First-principles data

Formula; System; Functional; Remark; E_act (adsorbed reactants → TS) [eV]; Energy of the activated complex with the isolated reactants taken as zero [eV]; E_a,rev (from adsorbed products) [eV]
hydroxylated α-cristobalite SiO2(101) (single silanols, 4.9 OH/nm²); "reaction Sn-O-H* + LaCp3 → Sn-O-La(C5H5)2* + CpH (next cycle's ligand exchange; following O-H* + SnCl4 → O-SnCl3* + HCl and then O-SnCl3* + H2O → O-SnCl2(OH)* + HCl and then O-SnCl2(OH)* + H2O → O-SnCl(OH)2* + HCl and then O-SnCl(OH)2* + H2O → O-Sn(OH)3* + HCl; the grafted Sn is bonded to one O and one OH of the surface), in-plane supercell area of 1.63 nm²"; HSE06-D3(BJ)//r²SCAN+rVV10; "r2SCAN+rVV10 missed its lab check on barriers; the starting surface has a lower form"; 0.89; -0.69; 0.55